First-principles data

Ni2PtCo2 in I4/mmm, #139, (110) slab, film 7.3 angstroms in thickness / PBEsol+DMFT / calculated VBM–CBM gap: 0.00 eV